Computed values

When Cu2 Mg1 S2 Se2 Si1 in C2 is calculated with HSE12s, the computed E_g^dir is 2.756 eV and the m_h* (harmonic average over directions) is 0.576 m₀.
We ran PBE0 on Cl6 Ge2 Pb1 in C2/m (-1% uniaxial deformation along [100]) and found that its computed E_g^dir is 4.390 eV.
When BaCa5O6 in C2/m (+1.5% biaxial strain in the (001) plane) is calculated with PBEsol, the computed E_g^dir is 3.159 eV.
We ran HLE17 on S1 Sc2 Te2 in R3̄m and found that its computed E_g^dir is 1.134 eV.
When O8 S2 Sn1 in C2/m (under 1 GPa) is calculated with evGW0@r2SCAN, the computed E_g^dir is 6.422 eV.
We ran HSE06 on PbGe4O9 in C2 and found that its computed E_g^dir is 5.432 eV.
We ran r2SCAN+rVV10 on ordered Sc₀.₇₅Ga₀.₂₅N in P6̄m2 and found that its computed E_g^dir is 1.735 eV.
When Mg1 O4 V2 in Cmcm (collinear AFM, moments changing sign from one (010) plane to the next) is calculated with HSE06 (remark: doubtful), the computed E_g^dir is 2.199 eV.
We ran B1WC on SeO2 in Pmc21 (at 1 GPa) and found that its computed E_g^dir is 5.400 eV.
When ordered RbTa₀.₅Nb₀.₅O₃ in Imm2 (with the lattice vectors of K₂TaNbO₆) is calculated with DD-r2SCANH, the computed E_g^dir is 3.962 eV.
When CaBPO5 in P3221 is calculated with LC-ωPBE, the computed E_g^dir is 13.17 eV and the median of the optical transition energies is 21.45 eV.
We ran BLYP on F6 Li1 Ti1 Tl1 in P312 and found that its computed E_g^dir is 3.811 eV.
When H3Se2 in P1 is calculated with HSE06+D3(BJ), the computed E_g^dir is 3.911 eV.
We ran HSE03 on K2NiF4-type distrontium titanate (+4.5% uniaxial deformation along [110]) and found that its computed E_g^dir is 3.235 eV.
When Ag3 As2 Rb3 in R3̄m is calculated with PBE0@PBE, the computed E_g^dir is 2.754 eV.
When Ba3 Lu2 O6 in I4/mmm is calculated with HSE06, the computed E_g^dir is 3.891 eV and the median of the optical transition energies is 9.889 eV.